{"formula": "Ca2C3", "sg": "Pnnm", "xc": "DFT-r2SCAN", "ΔHf [eV atom⁻¹]": -0.31}
{"formula": "AuRh7", "sg": "Fm-3m", "xc": "DFT-HSE06", "ΔHf [eV atom⁻¹]": 0.14}
{"formula": "NbS2", "sg": "C2/m", "measured": "NbS2 (phase not stated): formation enthalpy -356 kJ/mol (298.15 K)", "xc": "optB88-vdW", "remark": "doubtful: it includes the strain energy of another functional's geometry", "ΔHf [eV atom⁻¹]": -1.31}
{"formula": "CrZrTaC3", "sg": "Imm2", "xc": "RPA@PBEsol", "remark": "doubtful: it includes the strain energy of another functional's geometry", "ΔHf [eV atom⁻¹]": -0.46}
{"formula": "Cs3SO4Br", "sg": "P-43m", "xc": "SevenNet-l3i5 (machine-learned potential)", "ΔHf [eV atom⁻¹]": -1.70}
{"formula": "In8Ga2AsPSb8", "sg": "C222", "xc": "MACE-MPA-0 (machine-learned potential)", "ΔHf [eV atom⁻¹]": -0.14}
{"formula": "Al2InP2Sb", "sg": "Imm2", "xc": "DFT-HSE06", "ΔHf [eV atom⁻¹]": -0.43}
{"formula": "IrTi4Al5", "sg": "P4/mmm", "xc": "PET-MAD-S 1.6 (machine-learned potential)", "ΔHf [eV atom⁻¹]": -0.56}
{"formula": "Hf2SnBaO6", "sg": "Fm-3m", "xc": "DFT (LDA)", "ΔHf [eV atom⁻¹]": -3.31}
{"formula": "Ag3Pt6Ru", "sg": "P3m1", "xc": "DFT-PBEsol", "ΔHf [eV atom⁻¹]": 0.04}
{"formula": "BiAl2SbO8", "sg": "Immm", "xc": "DFT-PBEsol", "ΔHf [eV atom⁻¹]": -1.99}
{"formula": "Zr2SeS", "sg": "P-3m1", "xc": "r2SCAN+rVV10", "ΔHf [eV atom⁻¹]": -1.68}